Within PBEsol, the (11-20) surface of trigonal Rh2Ru [P-3m1] (6.7 Å thick film) is found to have a surface energy per unit area of 3.02 J/m^2.
Within HSE06, a neutral Pd vacancy (12-fold site) in Pd5SnSe [P4/mmm] (28-atom cell, from the pure elements) (remark: doubtful: it includes the strain energy of another functional's geometry) is found to have a defect formation energy of 1.42 eV.